- Sc4RhIn (P4/mmm), lattice parameters set to Hf4RhIn values: MACE-MPA-0 (machine-learned potential) (remark: without LO-TO splitting) highest optical phonon frequency at Γ 186 cm-1
- D022 Pd3In, uniaxial strain ε = +1.5% along [110]: PET-OMat-S (machine-learned potential) (remark: without LO-TO splitting) highest optical phonon frequency at Γ 189 cm-1